- Hf2CrN3 (001) in No. 71, 9.2 Å slab: PBEsol E_vac − E_F 3.5 eV
- V4C3 in R-3m, (11-20) surface, 5.8 Å film: r²SCAN E_vac − E_F 3.9 eV
- Sc2IrO6 (001) in No. 136, 14.0 Å slab: PBEsol E_vac − E_F 3.8 eV
- AuAsO3 (100) in No. 12, 9.7 Å slab: LDA E_vac − E_F 5.9 eV
- CaLaNi4Ge2 (11-20) in No. 187, 4.1 Å slab: r²SCAN+rVV10 E_vac − E_F 3.7 eV
- MoRu3Si2, (110) film, roughly 8 angstroms thick, using the ordered phase's crystallographic axes, outermost ruthenium atoms replaced by platinum: rev-vdW-DF2 E_vac − E_F 5.0 eV
- Sc4C2F3, N substituting for C in a sheet, 1 in 8: LDA E_vac − E_F 4.4 eV
- Co3NiO8 in R-3m, sheet, 2 layers: r²SCAN E_vac − E_F 8.1 eV
- TaWO4 (100) in No. 31, 4.1 Å slab: HSE06 E_vac − E_F 2.7 eV
- TiRuFeGe (110) in No. 216, 8.3 Å slab: LDA E_vac − E_F 4.7 eV
- HfGe2BiO8, (100) film, ≈10-Å-thick layer: HSE06 E_vac − E_F 7.2 eV
- Hf2PSe (11-20) in No. 160, 7.2 Å slab: LDA E_vac − E_F 4.2 eV
- MnP-type NiGe (010), 3.4 Å slab: LDA E_vac − E_F 5.0 eV
- SrNi2Ga2, (101) film, with a thickness of about 12 Å, orientation given in the ordered crystal's own axes: PBEsol E_vac − E_F 4.2 eV
- MgPd3Au3 (10-10) in No. 176, 12.8 Å slab: r²SCAN E_vac − E_F 4.7 eV
- Sr3Mg2Al4 (010) in No. 12, 9.6 Å slab: vdW-DF3-opt1 E_vac − E_F 3.4 eV